First-principles data

IrCl(CO)3(ads) on Cl-precovered Ir(111) with an Cl areal density of 6.8 × 10^14 cm⁻², cell cross-section 1.03 nm^2; optB88-vdW//rev-vdW-DF2 (remark: the same calculation in rev-vdW-DF2 missed its lab check on clean surfaces); adsorption energy (negative if bound): -1.72 eV
monoclinic hafnium oxide, vanadium substituting for hafnium, charge -2, spin 3/2, about C1 symmetry, nucleus: V with 6 O at 2.04 to 2.29 Å, part of the defect and with the most spin; r²SCAN on HSE06 geometries (remark: transition-metal guests' couplings missed their lab check; the orbital term is left out, and may be large); isotropic ⁵¹V hyperfine coupling a: -118 MHz; axial ⁵¹V hyperfine coupling b (A∥ = a + 2b): 4.37 MHz
exchange reaction HfH3(CH3O)(g) + BH3(g) → HfH4(g) + BH2OCH3(g); ωB97X-D3(BJ); Hf-H distance (new bond in the first product): 1.85 Å; Hf-H Mayer bond order (new bond in the first product): 0.96; Hirshfeld charge on the Hf in the first product: 0.76 e; B-O distance (new bond in the second product): 1.34 Å; B-O Mayer bond order (new bond in the second product): 1.38; Hirshfeld charge on the B in the second product: 0.19 e
β-Si3N4(0001) terminated with 6.0 NH2 and 6.0 NH groups per nm², reaction N-H* + N-Si(NH2)3* → (N)2Si(NH2)2* + NH3 (condensation; following N-H* + SiCl4 → N-SiCl3* + HCl and then N-SiCl3* + NH3 → N-SiCl2(NH2)* + HCl and then N-SiCl2(NH2)* + NH3 → N-SiCl(NH2)2* + HCl and then N-SiCl(NH2)2* + NH3 → N-Si(NH2)3* + HCl; the grafted Si is bonded to one NH of the surface), slab area 1.50 nm² per cell; rev-vdW-DF2//r²SCAN+rVV10 (remark: not checked against measurements; a higher saddle may lie on the way); activation barrier: 2.03 eV